1. InAl₃P₃Sb (Pmm2): PBEsol longitudinal speed of sound in a polycrystal 5.796 km/s, transverse speed of sound in a polycrystal 3.204 km/s, elastic Debye temperature 370.4 K
2. GaLi₃ (Fm-3m), biaxially strained by -1.2% in the (110) plane: PET-OMat-S (machine-learned potential) lowest optical phonon at the zone centre (negative if imaginary) 201.0 cm⁻¹